First-principles data

crystal, case, functional, remark, result
tetragonal (P42/nmc) HfO2 with Al on 6.25% of the cation sites and compensating vacancies on 1.56% of the O sites, "clamped to the polar phase's (001) plane at -3% biaxial strain, in its own lowest orientation, one quasi-random Hf30Al2O63 cell", DFT (PBEsol), "not checked against measurements; the tetragonal cell is distorted, and is tetragonal only on average", mean optical dielectric constant 5.02
reduced-density amorphous InGaZnO4 (ρ = 4.75 g cm⁻³), "In atom (neighbours O at 2.16, 2.19, 2.19 and 2.29 Å; H at 1.72 Å; nearest metal Ga at 2.93 Å; 1.72 Å from the defect) at an O vacancy holding one H (charge -1; as H on metal; the missing O was bonded to 3 In; nearest metals In at 1.6 Å, In at 1.9 Å, In at 2.1 Å, Zn at 3.0 Å and Zn at 3.3 Å)", DFT (r2SCAN), "not checked against measurements; a learned potential made the glass; it may ionize in a larger cell; metals trap two of the electrons, and in HSE06 such forms are almost never as stable as charge +1; without the cell's charged background, about 0.2 eV higher per unit of positive charge; with the core hole its sign may differ", "ΔEB(In 1s, initial state) with respect to the pristine-film In average -0.08 eV; defect-induced initial-state shift in the In 1s binding energy of the same atom 0.03 eV"
reaction Zr(Cp)* → Zr* + (Cp)* on Si-terminated ZrSi2(021) (axes c < a < b), -, harmonic transition-state theory on RPBE//rev-vdW-DF2, the saddle has no imaginary mode on a rigid slab; the surface itself rearranges; DFT didn't follow the whole path, "log10 of the forward rate constant in s⁻¹ at 200 °C -22.3; log10 of the forward rate constant in s⁻¹ at 300 °C -16.3; log10 of the forward rate constant in s⁻¹ at 400 °C -12.1; log10 of the reverse rate constant in s⁻¹ at 300 °C, per site at unit coverages 2.8"
the reaction C2H4* → CH2CH* + H* on Rh(111) precovered with 6.0 CH3C per nm², 1.01 nm² cell, harmonic transition-state theory on rev-vdW-DF2, this method missed its lab check on clean surfaces' barriers, "log10 of the forward rate constant in s⁻¹ at 200 °C 7.7; log10 of the forward rate constant in s⁻¹ at 300 °C 8.5; log10 of the forward rate constant in s⁻¹ at 400 °C 9.1; log10 of the reverse rate constant in s⁻¹ at 300 °C, per site at unit coverages 6.9"
borosilicate glass with four B to 15 Si (modelled as Si30B8O72), "reaction B-O + HF → B-F + H-O of one molecule with one B-O bond, at one 1.36 Å bond picked as typical, with the attacked B bonded to 3 O, and the leaving O to 1 B and 1 Si at an angle of 125° to the bond", transition-state theory on r2SCAN+rVV10, not checked against measurements; the glass is a bond-switching model; the attacked bond doesn't fully break; no tunnelling or back reaction, "log10 of the attempt frequency in s⁻¹ at 900 °C, including the zero-point energy factor 12.0"
decomposition of adsorbed SiHOH to adsorbed OH and adsorbed SiH on the Ru(10-15) surface, -, r2SCAN+rVV10//rev-vdW-DF2, not checked against measurements, ΔE of reaction with adsorbates at infinite separation -0.81 eV
4H-SiC, "O_i–F_i pair, 4H polytype, charge 0, spin 1/2, about Cs symmetry, nucleus: C with 4 Si at 1.89 to 1.91 Å, 2.79 Å from the atom with the most spin", DD-PBE0 on HSE06 geometries, this charge is never the stable one, isotropic ¹³C hyperfine coupling constant 61.5 MHz; b(¹³C) (where A∥ = a + 2b) 8.62 MHz; Voronoi spin population of the atom 0.089 electrons
"CoCp(CO)2 adsorbed on hydroxylated hexagonal La2O3(0001), with 10.0 OH per nm²", associative (non-dissociative) adsorption at 0.83 nm⁻², r2SCAN+rVV10, "one of several forms of this termination; the surface is metastable, as it has a lower form; a bond of the surface opens", length of the shortest adsorbate-to-surface C-La bond 3.09 Å; length of the shortest adsorbate-to-surface O-La bond 2.55 Å; length of the shortest adsorbate-to-surface C-O bond 1.27 Å; shortest H···O hydrogen-bond distance (surface O-H donor) 2.23 Å; largest-magnitude change in C-O bond length on adsorption (signed) 0.185 Å; largest-magnitude change in Co-C bond length on adsorption (signed) 0.153 Å
monoclinic HfO2, "H_i–Ti_Hf pair, charge 0, spin 1/2, about C1 symmetry, nucleus: Hf with 7 O at 2.05 to 2.25 Å, 3.4 Å from the atom with the most spin", hybrid DFT (HSE06), hardly checked against measurements for such a metal; the isotropic part lacks core polarization, smallest-magnitude principal value of the ¹⁷⁷Hf hyperfine tensor 4.10 MHz; principal component of A(¹⁷⁷Hf) with the second-largest magnitude 4.35 MHz; largest-magnitude principal value of the ¹⁷⁷Hf hyperfine tensor 4.72 MHz
amorphous oxide with a metal composition of In:Ga:Zn = 3:2:1, "In atom (with a share of the trapped electrons; neighbours O at 2.11, 2.14, 2.28 and 2.57 Å; nearest metal In at 2.87 Å; 2.08 Å from the defect) at an O vacancy (charge 0; the missing O was bonded to 2 In and 2 Ga; nearest metals In at 2.1 Å, In at 2.1 Å, Ga at 2.1 Å, Ga at 2.4 Å and In at 3.5 Å)", DFT (r2SCAN), "such values missed their lab check, which had only other elements; a learned potential made the glass", ¹¹⁵In C_Q -349 MHz; electric field gradient asymmetry parameter 0.16
a shorted capacitor of tetragonal (P4mm) BaTiO3 (001) between V(001) electrodes, "16 cation planes thick, ending in TiO2 below and BaO above, bcc V strained to fit the film, abrupt single-domain model, polarized away from the top interface, reached by spontaneous reversal from the opposite polarity, planes counted from the interface that the polarization points away from", r2SCAN+rVV10, not checked against measurements; the electrode is strained by up to 5.9%, out-of-plane component of the cation–anion relative polar displacement for cation layer 7 0.14 Å; out-of-plane component of the cation–anion relative polar displacement for cation layer 8 0.16 Å; out-of-plane component of the cation–anion relative polar displacement for cation layer 9 0.13 Å; out-of-plane component of the cation–anion relative polar displacement for cation layer 10 0.14 Å; out-of-plane component of the cation–anion relative polar displacement for cation layer 11 0.12 Å; out-of-plane component of the cation–anion relative polar displacement for cation layer 12 0.13 Å
an O vacancy holding two H in amorphous In-Ga-Zn oxide (In:Ga:Zn = 5:1:6), "Fermi level at the conduction band minimum, against ½O2 and ½H2", HISS, "a learned potential made the glass; not checked against measurements; some of its traps are shallow in r2SCAN, and may ionise in a larger cell", site-to-site standard deviation of the formation energy in charge state 0 0.42 eV
amorphous In-Ga-Zn oxide (In:Ga:Zn = 2:1:2), "O atom (bonded to 2 In and 1 Ga; to 2 In, 1 Ga and 1 Zn without the defect; 2.76 Å from the defect) at an O vacancy (charge 0; the missing O was bonded to 3 In and 1 Ga; nearest metals Ga at 1.8 Å, In at 2.0 Å, In at 2.4 Å, In at 2.5 Å and Ga at 3.5 Å)", DFT (r2SCAN), such values missed their lab check; a learned potential made the glass, C_Q(¹⁷O) 3.48 MHz; electric field gradient asymmetry parameter 0.73
gaseous InCl3, name: indium trichloride, B2GP-PLYP-D3(BJ)//ωB97X-D3(BJ), not checked against measurements, vertical ionisation energy (VIE) 11.87 eV; adiabatic ionisation potential (AIP) 10.99 eV; EA_v 1.18 eV; electron affinity E(optimized neutral) − E(optimized anion) 2.43 eV; VDE (anion) 3.47 eV
reactant-complex minimum on the gas-phase potential energy surface for HCl + Si(NH2)4 → NH3 + SiCl(NH2)3, singlet; second reactant: a molecular model of an amino group; surface modeled: silicon nitride, ωB97X-D3(BJ), -, silicon–chlorine distance for the bond that the reaction forms 3.68 Å; Mayer bond order of the Si–Cl bond formed in the reaction 0.05
amorphous Si3N4 with 4.3 NH2 and 4.3 NH per nm², "(2,4-dimethylpentadienyl)(ethylcyclopentadienyl)ruthenium adsorbed on a full inhibitor layer of acetylacetone (enol) (bound by Hacac + NH2* → C5H7O2* + NH3; 3.4 per nm²), less one molecule per cell,, 1.16 nm² cell", transition-state theory on r2SCAN+rVV10, not checked against measurements; crowded by its periodic images; one patch of a glass that a learned potential made; the slab has a lower form; with estimated vibrations, Arrhenius desorption activation energy of the intact molecule at 250 °C 0.81 eV; log10 of the desorption prefactor of the molecularly adsorbed species in s⁻¹ at 250 °C 18.9; log10 of the first-order rate constant for molecular desorption in s⁻¹ at 150 °C 9.3; log10 of the first-order rate constant for molecular desorption in s⁻¹ at 250 °C 11.1; log10 of the first-order rate constant for molecular desorption in s⁻¹ at 350 °C 12.4